{"formula": "Ga10Si2O19", "sg": "Cmc21", "xc": "r2SCAN meta-GGA", "number of electrons in occupied 2p states per O atom": 5.0, "centre of gravity of the occupied O 2p states with respect to the top of the valence band [eV]": -2.99}